At the OFR2 level, the Mg_Nb defect in CrB-type niobium monoboride (site fraction 1/14) shows a near-Fermi-level density of states (DOS, window half-width ≈ 0.4 eV) of 0.270 states/eV per atom.
According to r²SCAN, a (0 0 1)-oriented surface of orthorhombic ScAsSe [Pnma, No. 62] (18.1 Å thin film) has an ionisation energy of 5.1 eV.
According to HISS, the Nb_Hf defect in rhombohedral HfZr3WC5 [R3m, No. 160] (site fraction 1/4) (remark: doubtful: the cells may differ in a second way, such as a distortion that only some of them made, so their differences needn't come from the stated change) has a near-Fermi-level density of states (DOS, window half-width ≈ 0.4 eV) of 0.126 states/eV per atom.
According to PBEsol+DMFT, tetragonal YVGe [P4/nmm, No. 129] has a highest long-lived on-site d-electron moment in the paramagnetic (PM) phase of 0.363 Bohr magnetons, a largest instantaneous d-electron local moment of 1.948 Bohr magnetons and an effective mass enhancement of 1.151.
According to PET-OMat-S (machine-learned potential), a (1 1 0)-oriented surface of tetragonal ScHf4Rh5 [P4/mmm, No. 123] (6.9 Å thin film) has a surface formation energy of 1.4 J/m^2.
According to HSE06, a (0 1 0)-oriented surface of monoclinic CaHOAt [C2/m, No. 12] (6.2 Å thin film) has a z_max − z_min of the slab's atomic positions of 5.311 Å and a shortest interatomic distance of 0.959 Å.
According to TM, the (100) surface of MgHg2Te3 [Cmc21] (20.6 Å film) has a conduction band minimum below the vacuum level of 4.3 eV.
At the r2SCAN+D3(BJ) level, orthorhombic MgCd2Zn2S5 [Imm2, No. 44] (remark: doubtful: it includes the strain energy of another functional's geometry) shows a heat of formation of -1.1 eV per atom.
At the PBEsol level, hexagonal HfRh3Ge2 [P63/mmc, No. 194] shows a near-Fermi-level density of states (DOS, window half-width ≈ 0.4 eV) of 0.334 states/eV per atom, a shear modulus (VRH average) of 78.31 GPa, a VRH-averaged elastic modulus E of 209.2 GPa, an elastic constant C11 of 343.4 GPa, an elastic constant C12 of 186.7 GPa and an elastic constant C13 of 140.1 GPa.
According to PBEsol+DMFT, a (1 0 0)-oriented surface of tetragonal Cs2NiCl5 [I4mm, No. 107] (7.2 Å thin film) has a highest long-lived on-site d-electron moment in the paramagnetic (PM) phase of 1.042 Bohr magnetons and a largest instantaneous d-electron local moment of 1.386 Bohr magnetons.
At the LDA level, trigonal ScAl2Si2 [P-3m1, No. 164] shows a volume of 18 Å³ per atom.
According to r²SCAN, a (1 0 1)-oriented surface of tetragonal manganese aluminum [P4/mmm, No. 123] (8.5 Å thin film) has an electron work function of 4.7 eV.
At the sX-LDA level, a (0 0 1)-oriented surface of monoclinic barium tellurate [P21/c, No. 14] (13.5 Å thin film) shows an ionisation energy of 6.7 eV.
At the HSE06 level, hexagonal Ca3CuIn3Si2 [P-62m, No. 189] (remark: doubtful: it includes the strain energy of another functional's geometry) shows a heat of formation of -0.4 eV per atom.
According to r²SCAN, tetragonal LaTa2Ge2C [P4/mmm, No. 123] has a length of lattice vector a of 4.312 Å, a c-axis length of 5.870 Å, a density of 10.01 g/cc, a ⟨d_NN⟩ of 2.404 Å and an avg. distance from Ge to its 5 NNs of 2.689 Å.
At the HSE06 level, monoclinic GaAl3N2SbAs [Cm, No. 8] shows a calculated energy gap of 0.0 eV.